Simulation summary

Formula  Space group  System  Method  Mean outward NN displacement Δr around the defect [angstrom]  Largest atomic shift in the host crystal [angstrom]
GaIn2Sc2N5  R-3m  neutral In_Sc, periodic cell with 30 atoms  DFT-HSE06  0.044  0.048